Computed values

r²SCAN on HSE06 geometries predicts that a B substitutional on Si adjacent to a S substitutional on C (B_Si–S_C) in 4H-silicon carbide (4H polytype, charge 0, spin 1/2, on the hexagonal site of C and the hexagonal site of Si, about Cs symmetry, nucleus: Si with 3 C at 1.83 to 1.84 Å and 1 S at 2.23 Å, with the most spin) (remark: the cell is far too small for this state; sensitive to the k-mesh) has a local spin population from Voronoi analysis of 0.142 electrons. r²SCAN predicts that 4H-SiC (P63mc) with Tl on 2.78% of the Si sites (1.3×10²¹ cm⁻³) (periodic array of neutral dopants, site beside 4 C (hexagonal), at the undoped r2SCAN lattice, site symmetry 3m, no spin-orbit coupling) (remark: not checked against measurements; another form is close in energy, and other methods may prefer it; the valence band edge is ill-defined) has a calculated center of gravity of the minority-spin in-gap impurity band relative to the valence-band maximum of 0.37 eV, a calculated minimum energy E_min of the impurity-derived minority-spin gap states (vs. VBM) of 0.10 eV, a calculated E_top − E_VBM of the minority-spin in-gap impurity band of 0.56 eV, a fractional occupancy of the in-gap impurity band in the minority-spin channel of 19 %, a fraction of the minority-spin in-gap impurity band localized on Tl of 16 % and a percentage of the dopant-induced minority-spin band in the gap residing on the atoms next to thallium of 36 %. HSE gives an As vacancy near the interface of pseudomorphic In0.5Al0.5As on In0.5Ga0.5As(001) (in the In0.5Ga0.5As, 9.5 Å away from interface 2, site bonded to 2 gallium and 2 indium atoms) (remark: one site in one model; one charge is only metastable; not converged with the cell's size; this method missed its lab check) a defect transition level (+1/-1) above EV of In0.5Ga0.5As of 0.73 eV, an EC − Et (+1/-1, In0.5Ga0.5As) of -0.22 eV, a defect transition level (+1/-1) above EV of In0.5Al0.5As of 0.95 eV, an EC − Et (+1/-1, In0.5Al0.5As) of 0.38 eV, a defect transition level (0/-1) above EV of In0.5Ga0.5As of 0.68 eV and an EC − Et (0/-1, In0.5Ga0.5As) of -0.17 eV. detailed balance with unit sticking on optB88-vdW//rev-vdW-DF2 gives Al(dmap)Cl2 adsorbed on Al/Cu-terminated η2-CuAl(001) (axes b < c < a) (dmap: 1-dimethylamino-2-propoxide) (remark: the same calculation in rev-vdW-DF2 missed its lab check on binding energies) a common logarithm of the desorption rate coefficient k_des in s⁻¹ at 200 °C of -3.2, a common logarithm of the desorption rate coefficient k_des in s⁻¹ at 300 °C of 0.6 and a common logarithm of the desorption rate coefficient k_des in s⁻¹ at 400 °C of 3.2. rev-vdW-DF2 gives CHCHCCC adsorbed on the Co/Si-terminated CoSi2(110) surface a d_min(C–Co), adsorbate C to surface Co of 1.88 Å, a d_min(C–Si), adsorbate C to surface Si of 1.88 Å, a length of the longest C-C bond within the adsorbed species of 1.43 Å and a carbon–hydrogen bond length in the adsorbate of 1.09 Å. HSE predicts that a vanadium substitutional on Al in sapphire (alumina) (most stable configuration of each charge state) (remark: not checked against measurements) has a defect relaxation volume for q = 0 of 4.4 Å³. r²SCAN with semicore states predicts that the 7 In atoms in amorphous In-Ga-Zn oxide (In:Ga:Zn = 1:3:6) (defect-free, quenched sample 8) (remark: such values missed their lab check, which had only other elements; a learned potential made the glass) has an average magnitude of the ¹¹⁵In quadrupole coupling constant C_Q over all In atoms of 242 MHz and a mean absolute ¹¹⁵In quadrupolar coupling constant C_Q over the 6 sites coordinated by 5 O atoms of 248 MHz. TASK predicts that near-interface Zn_Si in an a-SiO2/a-InGaZnO4 stack (within a-SiO2, 5.7 Å beyond interface 2, first shell of 4 O) (remark: one site in one model; a metastable level in HSE06; involves a charge at which the stack's own anions bond to each other; the same calculation in HSE06 missed its lab check) has an ε(0/-1) − E_VBM, a-InGaZnO4 of 0.71 eV. HSE06 on r²SCAN geometries predicts that a Ga atom (bonded to 5 O; 3.99 Å from the defect) at interstitial H (charge -1; as a hydroxyl; nearest metals Ga at 2.4 Å, Ga at 2.5 Å, Ga at 2.9 Å, Ga at 3.0 Å and Ga at 3.2 Å) in amorphous Ga-Zn mixed oxide with a molar Ga-to-Zn ratio of 5:1 (remark: such values missed their lab check; a learned potential made the glass; metals trap two of the electrons; includes a lasting rearrangement of the glass) has a gallium-71 quadrupolar coupling C_Q of -17.5 MHz. harmonic transition-state theory on RPBE//rev-vdW-DF2 gives the dissociation step *SiClN(CH3)2 → *N(CH3)2 + *SiCl on the (0001) facet of Ti5Si3 terminated by both Si and Ti (remark: the program warned about an electronic state) a log10 kf(200 °C) in s⁻¹ of 1.3, a log10 kf(300 °C) in s⁻¹ of 3.5, a log10 kf(400 °C) in s⁻¹ of 5.1 and a log10 of the reverse reaction rate per site in s⁻¹ at unit coverages and 300 °C of 6.9. ωB97X-D3(BJ) gives an intermediate of the gas-phase reaction Ru(C2H5)Cp(CO)2 + SiH3OH → Ru(OSiH3)Cp(CO)2 + C2H6 (singlet, in which the incoming O or N is bound to a CO's carbon; second reactant: a molecular model of a lone silanol, in its smallest model; surface modeled: silica) a ΔS(298 K, 1 bar) relative to separated reactants of -169.1 J/(mol K), a d(Ru–H) of the additional bond between the reactants of 1.84 Å, a Mayer bond order (MBO) of the additional Ru–H bond linking the reactants of 0.20, a d(C–O) of the additional bond between the reactants of 1.39 Å, a Mayer bond order (MBO) of the additional C–O bond linking the reactants of 0.84 and a d(O–Si) of the additional bond between the reactants of 2.64 Å. PBEsol ΔSCF on r²SCAN+rVV10 geometries predicts that an N atom (in C6H17HfN2O; bonded to 2 C and Hf) of the adsorbed product of the step O-Hf(NEtMe)3* + H2O → O-Hf(NEtMe)2(OH)* + HNEtMe (earlier: Hf(NEtMe)4 binds at O-H and loses NEtMe as HNEtMe) on amorphous InGaZnO4 surface with OH at an areal density of 6.9 nm⁻² (at a coverage of 0.86/nm²) (remark: its lab check passed, but had no case like this; one small patch, and a learned potential made the glass; the surface is metastable, as it has a lower form; the product may have lower forms) has a N 1s binding energy (referenced to the vacuum level of the adsorbate-free surface, calibrated to one measured line) of 401.96 eV. ωB97M-V//ωB97X-D3(BJ) gives the gas-phase dissociative ionization e⁻ + MnCp(CO)2(CNMe) → Mn(CO)2(CNMe) + Cp⁺ + 2 e⁻ (CNMe: methyl isocyanide) (remark: the double hybrid and the other functionals disagree) a thermochemical reaction threshold ΔE(0 K) of 12.70 eV. r²SCAN with a full core hole predicts that an O atom (neighbours In at 2.06 Å (which has 5 O), In at 2.11 Å (5 O), In at 2.14 Å (6 O)) in amorphous In-Ga mixed oxide with a molar In-to-Ga ratio of 1:1 (defect-free, melt-quenched sample 8, broadened by 1 eV, energy scale aligned to the experimental peak of ZnO) (remark: not checked against measurements; a learned potential made the glass) has a X-ray absorption cross-section σ at O K-edge peak 1 of 3 of 1.08 Mb, a σ_peak (O K-edge, 2nd of 3 peaks) of 0.63 Mb and an O K-edge XAS peak height (absolute cross section, 3rd of 3 peaks) of 0.75 Mb. r²SCAN ΔSCF on HSE06 geometries predicts that a Si atom (bonded to 4 Si at 2.36 to 2.60 Å; 2.2 Å from the defect's centre; 7.9 Å into the Si from the other interface) at a Si vacancy (charge -2; 9.3 Å into the Si from the interface) in a stack of Si3N4 film on the Si(001) substrate (remark: atoms' shifts narrowly missed their lab check; one small model of the interface; the frozen core made Si's shifts 12% too large in test molecules) has a Si 2p XPS chemical shift from the mean binding energy inside the defect-free silicon of -0.88 eV. r²SCAN predicts that P at a vacancy trap on the Rh sublattice of RhAl (rhodium aluminide) (space group Pm-3m) (remark: not checked against measurements; the small cell strains the interstitial, raising its energy) has a base-10 logarithm of the number of vacancies per host atom needed to bind half of the phosphorus atoms at 100 °C of -54.5, a base-10 logarithm of the number of vacancies per host atom needed to bind half of the phosphorus atoms at 400 °C of -30.3 and a base-10 logarithm of the number of vacancies per host atom needed to bind half of the phosphorus atoms at 800 °C of -19.1.